Q: What does r2SCAN give for the (110) surface of rutile MoO2 (P42/mnm) (13.9 Å film)?
A: The density of states within about 0.2 eV of the Fermi level is 0.430 states/eV per atom.

Q: What does r2SCAN give for a neutral vacancy on the Fe sublattice in Fe$_{4}$Pt$_{3}$Pd (P4/mmm, no. 123) (calculated in a cell of 32 atoms)?
A: The density of states within about 0.4 eV of the Fermi level is 0.619 states/eV per atom, the spin polarisation near the Fermi level is -51.79 %, the net spin moment of the cell is 52.77 μB and the largest spin moment on one atom is 3.281 μB.

Q: What does r2SCAN give for Ca$_{5}$Zn$_{2}$Al (Fmmm, no. 69)?
A: The density of states within about 0.4 eV of the Fermi level is 0.745 states/eV per atom.

Q: What does r2SCAN give for the (10$\bar{1}$0) surface plane of rubidium iron molybdate (RbFeMo$_{2}$O$_{8}$) (P$\bar{3}$, no. 147) (4.9 Å thin film) (remark: not the ground state)?
A: The net magnetic moment is 0.42 μB/atom.

Task: estimate the LDA result for the (100) surface of MnCoNi2 (I4/mmm) (5.2 Å film).
Answer: net magnetic moment 1.46 μB/atom

Task: estimate the PBEsol result for gadolinium disulfide (GdS$_{2}$) (P2$_{1}$/c, no. 14).
Answer: net magnetic moment 2.33 μB/atom

Q: What does PET-OMat-S+D3(BJ) (machine-learned potential) give for Se at the Te position in tellurium tetraiodide (TeI$_{4}$) (P$\bar{1}$, no. 2) (on 1 of 6 sublattice sites)?
A: The substitution energy is 0.83 eV.

Task: estimate the r2SCAN+SOC result for W substituting for Ta in Ta2Nb4Si5 (C2/c) (1 in 8) (remark: doubtful: it includes the strain energy of another functional's geometry).
Answer: substitution energy 0.68 eV

Task: estimate the DD-PBE0 result for Hf$_{3}$ZrCl$_{8}$ (Cm, no. 8).
Answer: calculated band gap 1.31 eV

Task: estimate the r2SCAN+D3(BJ) result for a sheet of Ga2TeSe (Pnma) (1 layer).
Answer: cleavage energy 0.24 J/m2

Task: estimate the WC result for Au$_{3}$TaSe$_{3}$S (R3m, no. 160) (remark: doubtful: it includes the strain energy of another functional's geometry).
Answer: formation energy -0.30 eV/atom

Task: estimate the PBEsol+DMFT result for Sn at the In position in TaCo$_{2}$In (Fm$\bar{3}$m, no. 225) (25% Sn-doped).
Answer: largest lasting moment of a d shell in the paramagnet 0.554 μB and largest instantaneous moment of a d shell 1.471 μB

Task: estimate the HISS result for Zr at the Nb position (site 4 of 4) in Nb$_{15}$Rh (Pm$\bar{3}$m, no. 221) (on 1 of 30 sublattice sites).
Answer: density of states within about 0.4 eV of the Fermi level 0.967 states/eV per atom

Q: What does PBEsol give for PtCu4 (I4/mmm)?
A: The lowest optical phonon at the zone centre (negative if imaginary) is 102.7 cm⁻¹.

Q: What does PBEsol give for RuRh$_{2}$Co (11$\bar{2}$0) (R$\bar{3}$m, no. 166) (7.9 Å thin film)?
A: The mean distance to the nearest neighbour is 2.484 Å, the distance between the film's outermost nuclei is 6.460 Å and the shortest distance between two atoms is 2.354 Å.

Task: estimate the PBEsol+DMFT result for Ba$_{2}$MnCrP$_{4}$O$_{14}$ (P1, no. 1).
Answer: largest lasting moment of a d shell in the paramagnet 4.871 μB and largest instantaneous moment of a d shell 4.884 μB

Q: What does r2SCAN give for Mn at the Cu position in delafossite YCuO$_{2}$ (R$\bar{3}$m, no. 166) (on 1 of 7 sublattice sites)?
A: The substitution energy is -0.44 eV.

Task: estimate the r2SCAN+D4 result for a neutral vacancy on the P sublattice (site 2 of 2) in Ga$_{3}$Al$_{2}$P$_{2}$As$_{3}$ (Cm, no. 8) (30-atom supercell, referenced to the pure elements).
Answer: formation energy 4.04 eV

Task: estimate the MS-B86bl result for TaZn$_{8}$ (100) (I4/mmm, no. 139) (16.3 Å thin film).
Answer: work function 4.15 eV

Task: estimate the HSE06 result for VMo$_{2}$ (001) (P2$_{1}$/m, no. 11) (14.9 Å thin film).
Answer: work function 4.07 eV

Q: What does rev-vdW-DF2 give for the (11-20) surface of MgCuP (P63mc) (11.8 Å film)?
A: The ionization energy is 4.03 eV.

Q: What does r2SCAN give for EuZn$_{2}$Sn$_{2}$ (100) (P4/nmm, no. 129) (9.1 Å thin film)?
A: The net magnetic moment is 1.39 μB/atom.

Task: estimate the HSE12s result for a neutral Ru antisite on the Cu site in Ru$_{2}$NiCu (P4/mmm, no. 123) (calculated in a cell of 36 atoms).
Answer: density of states within about 0.4 eV of the Fermi level 0.806 states/eV per atom

Q: What does r2SCAN give for CaLa2Cu3 (P4/mmm)?
A: The formation energy is -0.09 eV/atom.

Q: What does r2SCAN give for a neutral Sc self-interstitial in Sc$_{3}$Cu$_{6}$Ga$_{5}$ (C2/m, no. 12) (calculated in a cell of 28 atoms)?
A: The density of states within about 0.4 eV of the Fermi level is 0.421 states/eV per atom.

Q: What does BLYP give for Li$_{2}$IrSi$_{3}$ (P6$_{3}$/mmc, no. 194) (remark: doubtful: it includes the strain energy of another functional's geometry)?
A: The formation energy is -0.38 eV/atom.

Q: What does PBEsol give for Y$_{3}$Cu$_{4}$Zn$_{2}$ (010) (C2/m, no. 12) (6.4 Å thin film)?
A: The surface energy is 1.46 J/m2.

Task: estimate the r2SCAN+SOC result for a neutral P self-interstitial in Ba$_{3}$Cu$_{4}$P$_{4}$ (P$\bar{3}$m1, no. 164) (33-atom supercell, referenced to the pure elements) (remark: doubtful: it includes the strain energy of another functional's geometry).
Answer: formation energy 0.27 eV

Q: What does r2SCAN give for the (001) surface plane of lanthanum orthoantimonate (LaSbO$_{4}$) (C2/c, no. 15) (8.2 Å thin film)?
A: The ionization energy is 5.90 eV.

Task: estimate the HSE06 result for the (110) surface of Y2ZnIn (Fm-3m) (5.1 Å film).
Answer: work function 3.55 eV

Task: estimate the HISS result for HfS (I41md).
Answer: calculated smallest direct gap 0.583 eV

Task: estimate the r2SCAN result for a neutral Ni antisite on the As site in Ca$_{6}$NiAs$_{2}$ (P$\bar{6}$2m, no. 189) (27-atom supercell, referenced to the pure elements).
Answer: formation energy 3.73 eV